Simulation summary

At the PET-OMAD-S (machine-learned potential) level, Cu4Si2Te3Se3 in P1 shows a compression modulus of 64 GPa.
At the PET-MAD-S 1.6 (machine-learned potential) level, TaNbAs2 in Pc shows a compression modulus of 157 GPa.
According to rVV10, Ba5Ga in P4/mmm has a compression modulus of 12 GPa.
At the MACE-MPA-0 (machine-learned potential) level, Sc2ZrCo3 in P4/mmm shows a compression modulus of 120 GPa.
According to r2SCAN meta-GGA, Ru2Ni3AlSi4 in Cmmm has a compression modulus of 233 GPa.
According to r2SCAN meta-GGA, BeCd4S5 in I-4 has a compression modulus of 67 GPa.
At the HSE06 hybrid DFT level, W2CoRuCu3Ni in C2/m (remark: doubtful) shows a compression modulus of 208 GPa.
According to PET-OMat-S (machine-learned potential), Sn2Ge6S4Te3Se in Cm has a compression modulus of 33 GPa.
At the r2SCAN meta-GGA level, InGaAl2B2Sb6 in C2 shows a compression modulus of 62 GPa.
At the HSE06 hybrid DFT level, BaPbTiSnO6 in Pmmm shows a compression modulus of 178 GPa.
At the EAM (force field) level, Zr4Ti4Cu3Ag in I4mm (remark: doubtful: it relaxed to a cell whose proportions differ from the given one's by over 8%) shows a compression modulus of 114 GPa.
According to r2SCAN meta-GGA, Mg4HgSeTe4 in I-4 has a compression modulus of 40 GPa.